{"compound": "Pb2SSeSn2Te2", "space_group": "Pm, monoclinic", "method": "DFT-LDA", "enthalpy of mixing ΔH_mix from the P21/m end members PbSnSTe and PbSnSeTe [meV per atom]": 1.891}